Calculated properties

crystal	system	theory	remark	harmonic wavenumber [cm-1]
amorphous SiO2 with 4.1 OH per nm²	band of the O-H stretch of hydrogen-bonded OH bonded to Si (one mode per cell) at the reacting site after the step O-H* + (O)2Hf(C5H5)(NMe2)* → (O)3Hf(C5H5)* + HNMe2 (earlier: HfCp(NMe2)3 binds at O-H and loses NMe2 as HNMe2, then the grafted group loses NMe2 as HNMe2 to another O-H), 1.5 nm² cell	DFT-PBEsol	such values missed their lab check in r2SCAN+rVV10; one small patch, and a learned potential made the glass; the product may have lower forms	3456